Computed values

Task: estimate the OFR2 result for Mg8Pd2Sn3 (Cmmm) (remark: doubtful: it includes the strain energy of another functional's geometry).
Answer: ΔE$_f$ -0.27 eV atom⁻¹

Task: estimate the r2SCAN+D3(BJ) result for HfS$_3$Te$_3$Zr$_2$ (P1, No. 1) (remark: doubtful: it includes the strain energy of another functional's geometry).
Answer: ΔE$_f$ -1.43 eV atom⁻¹